Calculated properties

Formula; Space group; System; Method; Remark; Result
SrAuSn₄; Cmcm; Au-197 Moessbauer spectrometry; r²SCAN; -; "quadrupole splitting (QS) at the Au site 0.43 mm/s; V_zz at the Au nucleus 3.83 ×10²¹ V/m²; electric field gradient asymmetry η at the gold nucleus 0.56"
La₂AlGe; Amm2; -; r²SCAN; -; E_f -0.75 eV per atom
Ca₃Ce₂NpN₆; C2/m; -; HSE06; -; theoretical minimum vertical gap between the valence and conduction bands 1.62 eV
spinel MgIn₂S₄(100) with a hexagonal WN(101̄0) overlayer; -; -; r2SCAN+rVV10; -; "closest atomic contact across the interface 2.09 angstrom; dipole potential step across the interface 0.08 eV"
K₂BiAuCl₆; P1; Au-197 Moessbauer spectrometry; r2SCAN+rVV10; -; "quadrupole splitting (QS) at the Au site -3.85 mm/s; V_zz at the Au nucleus -36.2 ×10²¹ V/m²; electric field gradient asymmetry η at the gold nucleus 0.16"
tetragonal Ga₂AsP(100) [zincblende (110)] with a cubic Cu₃NbSe₄(110) overlayer; -; -; r2SCAN+rVV10; -; "work of separation 0.75 J/m^2; dipole potential step across the interface 1.46 eV"
LiMg₂RuH₇; P6₃/mmc; p-type conduction; HSE06 + spin-orbit coupling; The holes are so heavy that they may hop rather than move in bands, which the calculation assumes; "absolute Seebeck coefficient S(T = 900 K) at doping level N = 1e+18 cm⁻³ 889 μV K⁻¹; absolute Seebeck coefficient S(T = 900 K) at doping level N = 1e+19 cm⁻³ 691 μV K⁻¹; absolute Seebeck coefficient S(T = 900 K) at doping level N = 1e+20 cm⁻³ 493 μV K⁻¹; absolute Seebeck coefficient S(T = 900 K) at doping level N = 1e+21 cm⁻³ 295 μV K⁻¹"
CrZrSe₃; R3̄; -; r2SCAN + spin-orbit coupling; -; "chromium orbital moment m_orb for S ∥ c -0.002 μB; zirconium orbital moment m_orb for S ∥ c -0.020 μB; local orbital moment on Cr for spin quantisation along the a axis -0.001 μB; local orbital moment on Zr for spin quantisation along the a axis -0.012 μB"
CoAuSe₂; R3̄m; -; r²SCAN; -; "V_zz at the Au nucleus -40.4 ×10²¹ V/m²; electric field gradient asymmetry η at the gold nucleus 0.00"
Nb₃Ge/CdZnTe₂(110) stack; -; -; r2SCAN with HSE06 band edges; this method failed its lab check; "E_c − E_F at the interface 0.66 eV; E_F − E_v at the interface 0.81 eV"
NiIrBi₆; C2/m; Ir-193 Moessbauer spectrometry; r2SCAN+rVV10; -; "quadrupole splitting (QS) at the Ir site 0.45 mm/s; V_zz at the Ir nucleus 2.54 ×10²¹ V/m²; electric field gradient asymmetry η at the iridium nucleus 0.98"
CuHg₂GaS₄; I4̄; -; GW (G0W0 from HSE06); -; "theoretical minimum vertical gap between the valence and conduction bands 1.20 eV; theoretical band gap including spin-orbit coupling 1.17 eV; theoretical minimum direct band gap with spin-orbit coupling 1.17 eV"